{"compound": "Ba₂BrCl₃", "space_group": "P3̄m1", "method": "DFT (PBEsol)", "electron effective mass m* [m_e]": 0.42}
{"compound": "NbO₄V", "space_group": "C2/c", "method": "PET-OMat-S (machine-learned potential)", "mean atomic volume [A^3/atom]": 10.7}
{"compound": "PdPtSi₂", "space_group": "P2₁/m", "system": "-3% biaxial (100) strain at constant perpendicular cell length", "method": "MACE-MPA-0 (machine-learned potential)", "energy relative to the unstrained structure [meV/atom]": 37.22, "avg. in-plane stress (+ = tension) [GPa]": -14.90}
{"compound": "W6PtRh", "space_group": "P4/mmm", "method": "MACE-MPA-0 (machine-learned potential)", "lowest optical phonon frequency at Γ (imaginary shown as negative) [cm-1]": 58.54}
{"compound": "Ag₂O₃Si", "space_group": "P2₁2₁2₁", "system": "(001) biaxial strain, ε = -0.75%", "method": "DFT (r2SCAN)", "reciprocal of the direction-averaged inverse hole effective mass [m_e]": 2.164, "energy relative to the unstrained structure [meV/atom]": 0.346, "avg. in-plane stress (+ = tension) [GPa]": -0.505}
{"compound": "Co₄Ga₂MgTa", "space_group": "P4/mmm", "system": "+2.25% strain along the [110] axis, no transverse cell relaxation", "method": "OFR2", "density of states N(E) averaged over approximately EF ± 0.2 eV [states/eV per atom]": 0.504, "near-EF spin polarization [%]": 61.56, "largest local spin magnetic moment μ_spin [Bohr magnetons]": 0.429}
{"compound": "CuMgS₂", "space_group": "P3m1", "method": "DFT-LDA", "bulk elastic modulus [GPa]": 73}
{"compound": "Al₄GaP₅", "space_group": "I4̄", "method": "DFT (PBEsol)", "elastic constant C13 [GPa]": 65.19, "elastic constant C33 [GPa]": 129.1, "elastic constant C44 [GPa]": 60.93, "Voigt-Reuss-Hill Poisson ratio ν_VRH": 0.270, "Vickers hardness HV from an empirical formula [GPa]": 7.100, "vL (polycrystal) [km s⁻¹]": 7.425}